Simulation summary

- SnCd4S2Te3 [R3m]: PBEsol+D3(BJ) E_form -0.3 eV/atom
- Rh4Ga3Ge [#123]: SevenNet-l3i5 (machine-learned potential) E_form -0.6 eV/atom